Simulation summary

| Compound | System | Theory | Remark | Result |
|---|---|---|---|---|
| α-cristobalite SiO2(101) surface with 4.9 single silanol groups per nm² | C atom (in C8H23HfN4; bonded to 3 H and N; C-N 1.47 Å; one of 2 alike) of the adsorbed product of the step O-Hf(NEtMe)3* + Me2NNH2 → O-Hf(NEtMe)2(NHNMe2)* + HNEtMe (earlier: Hf(NEtMe)4 binds at O-H and loses NEtMe as HNEtMe), at a coverage of 0.61/nm² | r2SCAN ΔSCF on r2SCAN+rVV10 geometries | not checked against measurements; the product may have lower forms | core-level C 1s binding-energy shift (relative to C bonded to 3 H and N in gaseous Me2NNH2) -0.06 eV; initial-state part of the C 1s shift (relative to C bonded to 3 H and N in gaseous Me2NNH2) 0.87 eV; final-state (screening) part of the C 1s shift (relative to C bonded to 3 H and N in gaseous Me2NNH2) -0.93 eV |
| SiO2/4H-SiC (polar faces, model 4) | C atom (bonded to 1 N at 1.52 Å and 3 Si at 1.96 to 1.98 Å; bonded to the added N; 1.3 Å into the 4H-SiC from the interface at the Si face (0001) of 4H-SiC) at a C dangling bond (backed by three C, a C on a Si site of the top layer) with N in place of the C (charge +1; spin moment 1 μB; 1.1 Å into the 4H-SiC from the interface at the Si face (0001) of 4H-SiC) in a stack | HSE06 ΔSCF | atoms' shifts narrowly missed their lab check; one small model of the interface; the mean of any spin-split line | C 1s binding energy minus its average over interior sites of the 4H-SiC without the defect 2.24 eV |
| bare (0001) β-Si3N4 | C atom (bonded to 3 H and N; 2.0 Å above the adsorbate-free surface's top heavy atom) of intact adsorbed SiMe3(NMe2), at a coverage of 0.67/nm² | r2SCAN ΔSCF on r2SCAN+rVV10 geometries | not checked against measurements; the surface is metastable, as it has a lower form; at best metastable, as a reacted form is lower | C 1s core-level shift (CLS) from the C site with 3 H and one N as nearest neighbors in an isolated DMATMS molecule 0.25 eV; C 1s core-electron binding-energy shift excluding final-state relaxation, relative to C coordinated by 3 H and N in gas-phase SiMe₃(NMe₂) 1.55 eV; screening part of the carbon 1s core-level shift measured from C with 3 H and one N as bonded neighbours in SiMe3(NMe2) vapour -1.30 eV |
| hydroxylated monoclinic ZrO2(-111), with 4.5 bridging OH per nm² | C atom (in C6H6N; bonded to N and 2 C) of the adsorbed product of the step OH* + aniline → NHPh* + H2O, coverage 0.75 per nm² | r2SCAN ΔSCF on r2SCAN+rVV10 geometries | not checked against measurements; the product may have lower forms | C 1s BE shift from C bonded to N and 2 C in aniline vapor -1.35 eV; initial-state part of the C 1s shift (relative to C bonded to N and 2 C in gaseous aniline) 0.05 eV; final-state (screening) part of the C 1s shift (relative to C bonded to N and 2 C in gaseous aniline) -1.40 eV |
| bare Mo(110) slab | C atom (bonded to 2 H and 2 C, and to Mo of the surface) of intact adsorbed butanal, at a coverage of 0.89/nm² | r2SCAN ΔSCF on r2SCAN+rVV10 geometries | not checked against measurements | core-level C 1s binding-energy shift (relative to C bonded to 2 H and 2 C in gaseous butanal, 1.50 and 1.52 Å from its heavy neighbours, after adding the adsorbate-free surface's work function) -1.41 eV; initial-state part of the C 1s shift (relative to C bonded to 2 H and 2 C in gaseous butanal, 1.50 and 1.52 Å from its heavy neighbours, after adding the adsorbate-free surface's work function) 1.43 eV; final-state (screening) part of the C 1s shift (relative to C bonded to 2 H and 2 C in gaseous butanal, 1.50 and 1.52 Å from its heavy neighbours, after adding the adsorbate-free surface's work function) -2.84 eV |
| 0.25 ML O(fcc)/Ir(111)-(2×2) | C atom (in C9H15Pt; bonded to H, 2 C and Pt; one of 3 alike) of the adsorbed product of the step Pt(MeCp)Me3 → C9H15Pt* + H* (Pt(MeCp)Me3 dissociates at a C-H bond of the ring's methyl), at a coverage of 0.98/nm² | PBEsol ΔSCF on r2SCAN+rVV10 geometries | not checked against measurements; the product may have lower forms | core-level C 1s binding-energy shift (relative to C bonded to H, 2 C and Pt in gaseous Pt(MeCp)Me3, 1.43, 1.43 and 2.33 Å from its heavy neighbours, after adding the adsorbate-free surface's work function) 0.27 eV |
| hydroxylated α-Al2O3 (0001) facet with bridge-bonded OH at a surface concentration of 15.3/nm² | C atom (bonded to 3 H and C; one of 8 alike) of intact adsorbed Hf(OiPr)4, at a coverage of 0.73/nm² | PBEsol ΔSCF on r2SCAN+rVV10 geometries | not checked against measurements | core-level C 1s binding-energy shift (relative to C bonded to 3 H and C in gaseous Hf(OiPr)4) -0.87 eV |
| bare Ru(0001) slab | C atom (bonded to H and 2 C; one of 2 alike) of intact adsorbed MgCp2, at a coverage of 0.99/nm² | PBEsol ΔSCF on r2SCAN+rVV10 geometries | not checked against measurements; partly dissociated, with a bond stretched by over 18% | core-level C 1s binding-energy shift (relative to C bonded to H, 2 C and Mg in gaseous MgCp2, after adding the adsorbate-free surface's work function) -0.53 eV |
| hydroxylated monoclinic HfO2(001), with 7.6 bridging OH per nm² | C atom (in C2H3O2; bonded to 3 H and C) of reacted acetic acid (split into C2H3O2 (on Hf) and H (on O)), coverage 0.95 per nm² | PBEsol ΔSCF on r2SCAN+rVV10 geometries | not checked against measurements; other products may be lower | ΔE_B(C 1s) relative to C coordinated by 3 H and one C in AcOH gas -1.43 eV |
| amorphous InGaZnO4 with 6.9 OH per nm² | C atom (in C2H6Al; bonded to 3 H and Al; one of 2 alike) of reacted AlMe3 (split into C2H6Al (on O) and CH3 (on Ga)), coverage 0.86 per nm² | HSE06 ΔSCF on r2SCAN+rVV10 geometries | not checked against measurements; one small patch, and a learned potential made the glass; the surface is metastable, as it has a lower form; other products may be lower | C 1s photoelectron binding-energy shift ΔE_b, taking C bonded to 3 H and Al in gaseous (CH3)3Al as zero -1.20 eV |
| 2×1-reconstructed Si(100) slab with both atoms of every dimer singly Cl-terminated | C atom (in C2H5; bonded to 3 H and C) of reacted AlEt3 (split into C4H10AlCl (with Cl from the slab, with no bond to the surface) and C2H5 (on Si)), at a coverage of 0.85/nm² | PBEsol ΔSCF on r2SCAN+rVV10 geometries | not checked against measurements; other products may be lower | E_B(C 1s) − E_B(C 1s of C bonded to 3 H and C in gaseous AlEt3) -0.93 eV |
| cubic diamond (C) | Sn_C-O_C, charge 0, atom: C with 3 C at 1.49 to 1.56 Å and 1 Sn at 2.24 Å, 2.2 Å from the defect | PBEsol ΔSCF on r2SCAN geometries | such values missed their lab check | C 1s core-level shift relative to the perfect crystal -2.26 eV |